- double perovskite La2NaO6Ru: r²SCAN paramagnetic Curie temperature θ_p -51 K